Calculated properties

* gas-phase dissociation InBr3(NHMe2) → InBr2(NHMe2) + Br: CCSD(T)//ωB97X-D3(BJ) (remark: not checked against measurements) bond strength (BDE, 0 K) 3.54 eV
* reaction of the F⁻ anion with the silicon nitride model compound SiF$_3$-N(SiH$_3$)$_2$ to break the Si–N bond under aqueous conditions, associative pathway, 4 additional explicit waters, etchant concentration 1 mol/L: LC-ωPBE-D3(BJ)/SMD//B3LYP-D4 (remark: this method missed its lab check) free energy of the Si–N bond-breaking transition state TS4 relative to the isolated reactants at 25 °C -28.6 kJ/mol, relative Gibbs energy of the post-reaction complex (25 °C, separated reactants as zero) -52.9 kJ/mol
* SiH2(NEt2)2 adsorbed on bare wurtzite ZnO(10-10), molecularly adsorbed at 0.54 per nm²: r2SCAN+rVV10 (remark: partly dissociated, with a bond stretched by over 18%) adsorption-induced deformation energy of the surface 1.43 eV, E$_{def}$(adsorbate) 4.48 eV, adsorbate-surface interaction energy relative to the deformed fragments -8.96 eV, nonlocal correlation contribution to the adsorption energy (dispersion) -0.87 eV
* β-Ga$_2$O$_3$, N substituting for O ($\mathrm{N_{O}}$), defect charge 0, O site with coordination number 3, local symmetry Cs: r2SCAN ⟨d(N–Ga)⟩ over 3 Ga neighbors of the defect N 1.904 Å, total spin moment m$_{spin}$ 1 Bohr magnetons
* transition state of the gas-phase protolysis Pt(MeCp)(CH3)(NH2)2 + NH3 → Pt(MeCp)(NH2)3 + CH4, singlet-state reaction: ωB97X-D3(BJ) imaginary frequency magnitude 1558 cm^-1, Hirshfeld charge of the first reactant fragment -0.02 e
* a-InGaZnO (In:Ga:Zn = 1:1:2), O vacancy holding one H (charge 0; with one electron trapped on metals): r2SCAN (remark: not checked against measurements; a learned potential made the glass; such forms are almost never the stable ones; some sites may ionize in a larger cell; some sites have a separate and much higher structure than the next lower charge's) standard deviation σ of the entire electron paramagnetic resonance spectrum due to indium, gallium and hydrogen hyperfine splittings, mean of 22 sites 276.7 mT, minimum standard deviation of the full EPR spectrum due to In, Ga and H hyperfine coupling among 22 sites 24.1 mT, square root of the second central moment of the full In, Ga and H EPR hyperfine pattern, maximum over 22 sites 600.1 mT, site-to-site scatter (1σ, 22 sites) in the standard deviation of the entire EPR pattern arising from In, Ga and H hyperfine interactions 201.5 mT
* CH$_2$CHCHCH$_2$* dissociation to CH$_2$CHCHCH* + H* at the (100) surface of rhodium: harmonic transition-state theory on RPBE//rev-vdW-DF2 log10(k$_1$/s⁻¹), forward step, T = 200 °C 7.1, log10(k$_1$/s⁻¹), forward step, T = 300 °C 8.0, log10(k$_1$/s⁻¹), forward step, T = 400 °C 8.7, log₁₀(k_−1/s⁻¹), reverse step, per site with θ = 1 for each reacting adsorbate, T = 300 °C 8.4, log10 of the probability of reaction per surface impingement from the gas at 300 °C 0.0
* the aqueous cleavage of the Si-N bond of Si(NH2)2(OH)-N(SiH3)2 (a cluster model of silicon nitride) by H2F3⁻, 3 further explicit waters, etchant at 1 mol/L, associative path: ωB97M-V/C-PCM//B3LYP-D4 (remark: this method missed its lab check) Gibbs free energy change from the separated reactants to the fourth intermediate (an adduct) at 25 °C 15.4 kJ/mol, ΔG(INT5, adduct) at 25 °C relative to separated reactants -4.0 kJ/mol, Gibbs free energy of TS6 (Si-N bond cleavage) relative to the separated reactants at 25 °C 4.9 kJ/mol, relative Gibbs energy of the post-reaction complex (25 °C, separated reactants as zero) -84.3 kJ/mol
* splitting of AlH$_3$(N(CH$_3$)$_3$)* into AlH$_3$* and N(CH$_3$)$_3$* on the Mo(110) surface precovered with 5.3 Br per nm², simulation cell of 1.12 nm² in the surface plane: r2SCAN+rVV10//rev-vdW-DF2 (remark: the same calculation in rev-vdW-DF2 missed its lab check on clean surfaces' barriers; the layer rearranges into a higher form than its reference, and a lower one may exist; it may split as it lands; only an estimate, as no saddle converged) E$_{TS}$ − E$_{IS}$, with the adsorbed reactant as initial state 1.97 eV
* amorphous In-Ga-Zn oxide (In:Ga:Zn = 4:1:1), O atom (of a hydroxyl; neighbours Ga at 2.12 Å (which has 5 O), In at 2.19 Å (6 O), In at 2.29 Å (6 O); H at 0.986 Å; 0.99 Å from the defect) at interstitial H (charge +1; as a hydroxyl; nearest metals Ga at 2.7 Å, Ga at 2.7 Å, In at 2.8 Å, In at 2.8 Å and In at 3.0 Å), 1 eV broadening, energy scale calibrated to ZnO's measured peak: LAK with a full core hole on r2SCAN geometries (remark: such values missed their lab check; a learned potential made the glass) O K-edge absorption onset at a cross section of 0.25 Mb 533.45 eV, centroid energy of the O K-edge absorption spectrum between 528 and 548 eV 539.63 eV, O K-edge XAS peak position (1st of 2 peaks) 535.1 eV, O K-edge XAS peak position (peak 2 of 2) 539.4 eV
* Au (Fm-3m, no. 225), freestanding 0.71-nm-thick (111)-oriented thin film, slab of 3 atomic layers, ordered H adlayer (6.8 atoms/nm²) on the top surface, 300 K, transport along [1-21]: r2SCAN (remark: not checked against measurements; the adsorbed layer is unstable against desorbing as molecules) ballistic conductance normalised to width 6.52 G₀/nm, area-specific ballistic conductance G$_{bal}$/A 0.706 ×10¹⁵ S/m², per-area ballistic conductance ratio (G/A)/(G/A)_bulk 0.816, CRTA conductivity divided by the bulk value at identical τ 0.599, ballistic conductance relative to the clean film along the same crystal direction 0.786
* B-doped GaN (P63mc, 1.39% of Ga sites substituted, 6.1×10²⁰ cm⁻³), neutral dopants arranged periodically, fixed undoped r2SCAN cell, without spin-orbit interaction: TASK on r2SCAN geometries (remark: not checked against measurements) ΔE$_{VBM}$ (doped minus undoped, host cores aligned) 0.009 eV, retained spectral weight at the valence band maximum (VBM) 98 %, atom-projected weight of B at the valence band edge E$_V$ 0.1 %, dopant-induced CB edge shift (host-core reference) -0.018 eV, Bloch spectral weight of the CB edge 99 %, boron character of the conduction band edge 0.4 %
* diffusion of nickel atoms along the Σ9 coincidence-site-lattice symmetric tilt boundary (221)[1-10] in fcc aluminum: PBEsol (remark: the same calculation in r2SCAN missed its lab check) activation energy for migration of the Ni–vacancy pair on Al sites along [1-10] 0.56 eV, activation energy for migration of the Ni–vacancy pair on Al sites along [11-4] 0.70 eV, Ni interstitial(cy) migration barrier along [1-10] 0.64 eV, Ni interstitial(cy) migration barrier along [11-4] 1.28 eV
* formation of cyclo[CCH$_2$CH$_2$CCHCH$_2$CHCH]* and H* from cyclo[CCH$_2$CH$_2$CHCHCHCH$_2$CH]* on the Ir(100) facet: rev-vdW-DF2 C–H distance in the transition state, breaking bond 1.53 Å, ν‡ (magnitude of the imaginary frequency, fixed slab) 726 cm^-1, net Bader charge of the adsorbate at the transition state -0.43 e, change in forward activation energy on including zero-point energy -0.19 eV
* amorphous In-Ga oxide (In:Ga = 1:2), O atom (bonded to 3 Ga at 1.86 to 1.97 Å), defect-free, quenched sample 8: r2SCAN with semicore states (remark: such values missed their lab check; a learned potential made the glass) ¹⁷O QCC (C_Q) 5.65 MHz
* α-GaN, complex formed by Sc substituting for Ga and Ca substituting for Ga ($\mathrm{Sc_{Ga}}$–$\mathrm{Ca_{Ga}}$), charge 0, spin 1/2, about C1 symmetry, nucleus: Ga with 4 N at 1.93 to 1.95 Å, 3.36 Å from the atom with the most spin: HSE06 ⁶⁹Ga quadrupolar coupling constant C$_Q$ -3.93 MHz, quadrupolar asymmetry parameter η$_Q$ 0.36, Voronoi spin population of the atom -0.002 electrons, s-orbital spin population in the atom's PAW sphere -0.001 electrons, integrated p spin density inside the atomic PAW sphere -0.001 electrons
* the gas-phase oxidative addition Pt(CH3)2(CO) + H2O → PtH(CH3)2(OH)(CO): transition-state theory with Eckart tunneling on PW6B95-D3(BJ)//ωB97X-D3(BJ) (remark: the same calculation in ωB97M-V missed its lab check on rates; may be far slower at low pressure) log₁₀ of the second-order rate constant (cm³ molecule⁻¹ s⁻¹) in the infinite-pressure limit at 100 °C -30.1, log₁₀ of the second-order rate constant (cm³ molecule⁻¹ s⁻¹) in the infinite-pressure limit at 200 °C -26.6, log₁₀ of the second-order rate constant (cm³ molecule⁻¹ s⁻¹) in the infinite-pressure limit at 300 °C -24.2, log₁₀ of the second-order rate constant (cm³ molecule⁻¹ s⁻¹) in the infinite-pressure limit at 400 °C -22.6
* Mg3CdTe4 (P-43m), W on Cd's site, an ordered alloy, with the pure elements as reservoirs: r2SCAN+rVV10 with HSE06 band edges (remark: not checked against measurements) defect formation energy at mid-gap 4.61 eV, favoured charge state with the Fermi energy at the middle of the band gap 1 e
* gas-phase dissociative electron attachment e⁻ + Zr(SiH3)(NMe2)3 → Zr(NMe2)3⁻ + SiH3: ωB97M-V//ωB97X-D3(BJ) (remark: not checked against measurements) reaction threshold energy from thermochemistry at 0 K 2.84 eV
* bare anatase TiO2(101), O atom (bonded to C, and to Ti of the surface) of intact adsorbed CoCp(CO)2, coverage 0.86 per nm²: r2SCAN+rVV10 internuclear distance of the oxygen-carbon bond 1.16 Å, r(O_ads–Ti_surf) 2.39 Å, height relative to the topmost heavy atom of the surface before adsorption 1.4 Å
* otherwise hydrogen-terminated diamond (110), reaction PH2* → PH* + H* (decomposition of an adsorbed fragment; the group's H moves to a surface C atom that is bonded to its site) at two bonded surface atoms (C-PH2 and bare C), periodic cell with a 1.07 nm² cross section: HSE06-D3(BJ)//r2SCAN+rVV10 (remark: r2SCAN+rVV10 missed its lab check on barriers) reaction barrier 0.74 eV, ΔE‡_rev 1.47 eV
* sapphire (Al$_2$O$_3$), Mo substituting for Al ($\mathrm{Mo_{Al}}$), charge 0, spin 3/2, about C3 symmetry, nucleus: O with 3 Al at 1.82 to 1.97 Å and 1 Mo at 2.03 Å, 2.03 Å from the atom with the most spin, mean of 3 alike: PBEsol on HSE06 geometries ¹⁷O hyperfine coupling (A$_{xx}$ + A$_{yy}$ + A$_{zz}$)/3 0.42 MHz, axial component of the ¹⁷O hyperfine tensor, (A∥ − A$_{iso}$)/2 2.23 MHz, electric quadrupole interaction constant eQV_zz/h of O-17 2.06 MHz, Voronoi spin population of the atom 0.116 electrons
* a-InGaZnO (In:Ga:Zn = 5:1:6), Zn atom (bonded to 4 O; 2.83 Å from the defect) at an O vacancy (charge 0; the missing O was bonded to 1 In and 2 Zn; nearest metals In at 1.3 Å, Zn at 1.7 Å, Zn at 2.7 Å, Zn at 2.8 Å and Zn at 3.2 Å): HSE06 on r2SCAN geometries (remark: such values missed their lab check; a learned potential made the glass; includes a lasting rearrangement of the glass) ⁶⁷Zn quadrupolar coupling constant C_Q 24.3 MHz
* one additional O atom incorporated in an amorphous Ni$_{50}$Zr$_{50}$ matrix, averaged over the simulated samples: r2SCAN (remark: not checked against measurements; a learned potential made the glass) zero-point correction to the activation energy of permeation (from triplet O2 gas) 0.00 eV
* reaction TiCpCl2* → TiCl2* + (Cp)* on Si-terminated TiSi(210) (axes b < c < a): RPBE//rev-vdW-DF2 (remark: this method puts whole depositions too far uphill) energy of reaction with all species adsorbed separately 0.48 eV
* monoclinic HfO2(010) between TiN(001) electrodes with 7.5 more O per nm², added O atom (bonded to 6 Ti at 2.15 to 2.48 Å; 4.4 Å into the electrode from the electrode's outer plane) at O on N's site (4.4 Å into the electrode from the electrode's outer plane) in a stack: r2SCAN ΔSCF (remark: atoms' shifts narrowly missed their lab check; one small model of the interface; the shift's zero is unsure by a few tenths of an eV; includes this model's interface dipole) BE(O 1s) − mean BE(O 1s in defect-free monoclinic HfO$_2$(010), 3–5.5 Å from the metal) 0.20 eV
* ZnO:Li,Al (16.7 and 16.7 cat%, respectively), layered hexagonal structure with the layers fixed flat, unstressed, disorder represented by a single Zn$_{32}$Li$_8$Al$_8$O$_{48}$ quasirandom cell: PBEsol (remark: not checked against measurements) a 3.399 Å, cell length c 4.300 Å
* a single Au adatom on monolayer MoSe2: rev-vdW-DF2 (remark: the same calculation in r2SCAN+rVV10 missed its lab check on metal adatoms) energy change on adsorbing an isolated atom on the surface (negative if bound) -0.943 eV
* cubic BN (F-43m) with Be on 3.12% of the B sites (2.7×10²¹ cm⁻³), periodic array of neutral dopants, at the undoped r2SCAN lattice, no spin-orbit coupling: r2SCAN (remark: not checked against measurements) ΔE$_{VBM}$ (doped minus undoped, host cores aligned) 0.140 eV, retained spectral weight at the valence band maximum (VBM) 96 %, atom-projected weight of Be at the valence band edge E$_V$ 1.8 %, dopant-induced CB edge shift (host-core reference) 0.113 eV, Bloch spectral weight of the CB edge 99 %, beryllium character of the conduction band edge 1.3 %
* bare GaAs(110) surface, C atom (bonded to 3 H and Al, and to Ga of the surface) of intact adsorbed AlMe3, θ = 0.74 nm⁻²: r2SCAN ΔSCF on r2SCAN+rVV10 geometries (remark: not checked against measurements) C 1s CLS (reference: C bonded to 3 H and Al in TMAl gas) -0.50 eV, initial-state C 1s binding-energy shift vs. C bound to 3 H and Al in gas-phase trimethylaluminum 1.84 eV, C 1s CLS final-state contribution (ref. C bonded to 3 H and Al, gaseous TMA) -2.34 eV
* Si vacancy near the SiO$_2$ interface on both polar faces of 4H-SiC (model 4), in 4H-SiC, 6.4 Å from C-face SiO$_2$/4H-SiC(000-1) interface 2, site coordinated by 4 C: r2SCAN (remark: one site in one model; the same calculation in HSE06 missed its lab check) E$_t$ − E$_v$ (-1/-2), 4H-SiC 2.06 eV, E$_t$ − E$_v$ (-2/-3), 4H-SiC 2.43 eV
* Cd-doped InSb (F-43m, 9.0×10²⁰ cm⁻³, 6.25% of In sites substituted), periodically arranged neutral impurities, cell dimensions from r2SCAN+rVV10 for the undoped crystal, no spin-orbit interaction: TASK on r2SCAN geometries (remark: not checked against measurements) band velocity at the Fermi surface normalized to the undoped band's (corrected for the dopant array's band folding) 1, Fermi-surface spectral weight of the unfolded band 90 %, Cd-projected weight of the band at E$_F$ 3.0 %, contribution of the replaced host atom to the band at the Fermi surface before doping 1.3 %